DFT-HSE06 run on alpha-GaN, vacancy-scandium pair (v_Ga–Sc_Ga), charge 0, spin 3/2, about Cs symmetry, nucleus: N with 3 Ga at 1.94 to 1.95 Å, 3.61 Å from the atom with the most spin finished: principal ¹⁴N hyperfine value (smallest in size) = -0.33 MHz, principal ¹⁴N hyperfine value (middle in size) = -0.38 MHz, principal ¹⁴N hyperfine value (largest in size) = 36.8 MHz, core-polarization part of the isotropic ¹⁴N hyperfine coupling = -12.7 MHz
DFT-HSE06 run on wurtzite AlN in P63mc, Ni on Al's site, charge -2, spin 1/2, about Cs symmetry, nucleus: N with 4 Al at 1.88 to 1.90 Å, 3.18 Å from the atom with the most spin finished: principal ¹⁴N hyperfine value (smallest in size) = 1.92 MHz, principal ¹⁴N hyperfine value (middle in size) = 1.92 MHz, principal ¹⁴N hyperfine value (largest in size) = 3.40 MHz, core-polarization part of the isotropic ¹⁴N hyperfine coupling = -0.28 MHz
DFT-HSE06 run on c-BN, Zn on B's site, charge +1, spin 1, about C3v symmetry, nucleus: N with 4 B at 1.56 to 1.57 Å, 2.39 Å from the atom with the most spin, mean of 6 alike finished: principal ¹⁴N hyperfine value (smallest in size) = 0.28 MHz, principal ¹⁴N hyperfine value (middle in size) = 0.43 MHz, principal ¹⁴N hyperfine value (largest in size) = 5.35 MHz, core-polarization part of the isotropic ¹⁴N hyperfine coupling = -1.68 MHz